| Crystal | Space group | Functional | Spectral position of the reflectivity minimum [nm] | Reflectivity at the dip wavelength [%] |
|---|---|---|---|---|
| orthorhombic Sn4Rh4Y3 | Immm, orthorhombic | r²SCAN | 420 | 37 |
| cubic AlRuVTi | F-43m, cubic | r²SCAN | 600 | 47 |
| tetragonal Pd2Rh5Ru | I4/mmm, tetragonal | r²SCAN | 410 | 75 |
| LuCuSn | P63/mmc | r²SCAN | 460 | 36 |